PtAg3 (Pm-3m), +2.25% biaxial strain in the (001) plane by SevenNet-l3i5 (machine-learned potential) => volume 17.5 Å³ per atom
8H-SiC (P6<sub>3</sub>mc, #186), P63mc starting geometry (form 1) by PW91 => calculated E<sub>g</sub> 1.81 eV [experiment: band gap = 2.86 eV (8H, indirect, exciton gap)]
EuHfSSe2 (Pnma) by PBE+U => ΔH<sub>f</sub> -1.95 eV per atom
Cu2ZrP2 (P-3m1), +2.4% uniaxial strain along [0001] by GGA-PBEsol => DOS near E<sub>F</sub> (about ±0.2 eV) 0.159 states/eV per atom, strain energy E<sub>s</sub> 4.976 meV atom⁻¹
O3 Sr1 Ti1 (P4mm, #99) by GW (G0W0 from LDA) => calculated E<sub>g</sub> (direct) 3.883 eV [experiment: O3 Sr1 Ti1 (cubic perovskite): smallest direct gap = 3.75 eV (Γ-Γ)]
Cs4BiVCl12 (R-3m) by MACE-MPA-0 (machine-learned potential) => G<sub>Hill</sub> 4.30 GPa, Young's modulus E in the Hill approximation 10.07 GPa, single-crystal elastic constant C11 15.70 GPa, single-crystal elastic constant C12 3.97 GPa, single-crystal elastic constant C13 2.35 GPa, single-crystal elastic constant C33 4.96 GPa
WMoO6 (P21/m), +3% biaxial strain in the (001) plane by LDA => volume 13.9 Å³ per atom
hexagonal perovskite CsMgCl<sub>3</sub>, (0001) in-plane biaxial strain of +1%, no out-of-plane cell relaxation by GGA-PBE => direction-averaged hole mass m<sub>h</sub> (harmonic mean) 2.466 m_e, strain energy E<sub>s</sub> 0.298 meV atom⁻¹, average in-plane stress (tensile positive) 0.286 GPa
ordered Hf<sub>0.5</sub>Ti<sub>0.5</sub>Ge (Amm2, #38), [001]–[100] shear strain: +4.5% by GGA-PBEsol => DOS near E<sub>F</sub> (about ±0.2 eV) 0.508 states/eV per atom, average electron speed at the Fermi level 3.720 10⁵ m/s, strain energy E<sub>s</sub> 1.097 meV atom⁻¹, stress in shear 0.140 GPa
Hg5 S1 Se2 Te2 (R3m, #160) by revPBE => ΔH<sub>f</sub> -0.35 eV per atom
Mg1 Pb2 S2 Se1 (Immm, #71) by GGA-PBE => lowest zone-center optical phonon frequency (negative if imaginary) 37.09 cm⁻¹, average high-frequency dielectric constant 11.73, static refractive index n(0) averaged over directions 3.425
B1 C3 V6 (Amm2, #38) by GGA-PBEsol => ΔH<sub>f</sub> -0.56 eV per atom